{"compound": "gas-phase oxidative addition Mo(EtCp)2 + CH3OH → MoH(CH3O)(EtCp)2", "method": "ωB97X-D3(BJ)", "O–H distance in the product (broken bond) [Å]": 2.42, "O-H Mayer BO (cleaved bond, product)": 0.00, "new Mo–O bond length in the product [Å]": 2.03, "MBO(Mo–O) for the new bond in the product": 0.72, "new Mo–H bond length in the product [Å]": 1.65, "MBO(Mo–H) for the new bond in the product": 0.86}